Simulation summary

[r2SCAN+rVV10] InYSe3 (No. 160): calculated minimum direct energy gap = 1.07 eV
[r2SCAN meta-GGA] CaRb4P (No. 129), (102)-oriented surface: surface energy γ = 0.19 J/m^2